Simulation summary

A Sb-for-Ge substitution in Ni₄GeSi₃ [#146] (1 in 4) was studied in r2SCAN, where its electronic density of states near the Fermi level (within about 0.4 eV) equals 0.383 states/eV per atom.

Within optB88-vdW, a (010)-oriented surface of TiSi2-type titanium digermanide (8.5 Å film) (remark: doubtful: it includes the strain energy of another functional's geometry) is found to have a surface energy of 1.28 J/m^2.

The (110) surface of SnS2 [I-42d] (11.7 Å film) was studied in HSE06@PBE, where its ionization energy equals 7.27 eV. In the lab, SnS2 (P-3m1) shows an ionisation energy of 6.44 eV (single crystal, 300 K, slight surface contamination, possible band bending, XPS).

Within PBE+D4, a neutral P-on-B antisite in wurtzite BP [P63mc] (36-atom cell, P-rich) (remark: doubtful: it includes the strain energy of another functional's geometry) is found to have an E_form of 2.58 eV.

A (100)-oriented surface of BaCu₂PAs [#107] (4.1 Å film) was studied in WC, where its E_vac − EF equals 4.48 eV.

Within PBEsol, the (010) surface of Tl3AsSe2S [Cm] (14.4 Å film) is found to have an electron affinity χ of 3.85 eV.

Within PET-MAD-S 1.6 (machine-learned potential), YSc2AlN4 [R3m] is found to have an E_form of -1.86 eV/atom.

A sheet of Li2ReCl6 [R-3] (2 layers) was studied in HSE06@PBE, where its calculated bandgap energy equals 2.83 eV.

Within PBE+D3(BJ), a (101̄0)-oriented surface of wurtzite zinc(II) selenide (10.3 Å film) is found to have an electron affinity χ of 3.78 eV. As measured, ZnSe (F-43m) has an electron affinity of 4.09 eV (300 K).

A Ge-for-Ga substitution (next to 1 In and 3 Te) in InGaSeTe [#156] (1 in 8) was studied in PET-OMat-S+D3(BJ) (machine-learned potential), where its substitution energy equals 0.86 eV.

A neutral S vacancy in tetragonal platinum monosulfide (under -0.75% of biaxial strain in the (001) plane, 32-atom cell) was studied in PBEsol, where its average outward breathing displacement of the defect's nearest neighbours equals -0.133 Å and its largest displacement magnitude among host-lattice atoms equals 0.135 Å.

Within PBE+D3(BJ), an As-for-S substitution (site 4 of 4) in MoSSe [#8] (1 in 8) is found to have an a-axis length of 25.06 Å, a cell parameter along the b axis of 3.231 Å, a c lattice constant of 5.592 Å, a mean dopant-site bond length (CN = 3) of 2.525 Å and a volumetric strain based on volume per atom of -0.477 %.

The (001) surface of B20 CoSi [P213] (6.6 Å film) was studied in r2SCAN, where its E_vac − EF equals 4.51 eV. In experiments on CoSi (P213), the work function is 4.87 eV (polycrystal).

A (100)-oriented surface of LaCu₂Si₂ [#139] (6.2 Å film) was studied in PBE, where its E_vac − EF equals 3.66 eV.

Cu₅PdP₂As₂ [#42] was studied in PBE, where its cell volume per atom equals 17.3 A^3/atom.

Al substituting for Ge in Li2GeO3 [Cmc21] (1 in 6) was studied in PBE+D3(BJ) (remark: doubtful: it includes the strain energy of another functional's geometry), where its substitution energy equals -0.80 eV.